DFT results

* Ta2Ru (I4/mmm), (001) surface, 14.5 Å film: HISS+SOC density of states within about 0.2 eV of the Fermi level 0.696 states/eV per atom
* KBiSSe (R3m), (11-20) surface, 8.3 Å film: HSE06 electron affinity 2.23 eV
* Ag₃SrSe₃ (R-3), bismuth substituting for silver, 1 out of 12: PBEsol density of states within about 0.4 eV of the Fermi level 0.425 states/eV per atom
* CeTiGe (P4/nmm), (100) surface, 8.0 Å film: PBEsol mean distance to the nearest neighbour 2.725 Å, distance between the film's outermost nuclei 6.414 Å, shortest distance between two atoms 2.604 Å
* PdPt₂Fe₃, film, in (101) orientation,, thickness ≈ 10 Å, indexed as {301} in the underlying tetragonal cell: v2-sregTM work function 4.57 eV
* InBP₂ (11-20) surface (P3m1), film 7.2 angstroms in thickness: r2SCAN+SOC computed band gap 1.10 eV
* La₆SiP₂S₃ (C2/m), neutral silicon interstitial, 36 atoms per supercell, pure elements as reference: r2SCAN+SOC (remark: doubtful: it includes the strain energy of another functional's geometry) formation energy 1.57 eV
* GaAl2As3 (Cmc21), (110) surface, 12.0 Å film: HSE06 mean distance to the nearest neighbour 2.433 Å, distance between the film's outermost nuclei 10.42 Å, shortest distance between two atoms 2.400 Å
* Ga₂Pd₂Ba₃ (010) surface (Immm), film 9.8 angstroms in thickness: HSE06 (remark: doubtful: it includes the strain energy of another functional's geometry) surface energy 0.58 J/m²
* Al₅Ag₃ (P2/m), neutral missing aluminum atom (next to 3 Ag and 9 Al), 32-site supercell: TM density of states within about 0.4 eV of the Fermi level 0.334 states/eV per atom
* RhFeSrAs₂ (100) surface (I-4m2), film 4.0 angstroms in thickness: r2SCAN (remark: doubtful) density of states within about 0.2 eV of the Fermi level 0.578 states/eV per atom, spin polarisation near the Fermi level -34.04 %
* BiHgBaRb (F-43m): HSE06 volume 39.6 Å³ per atom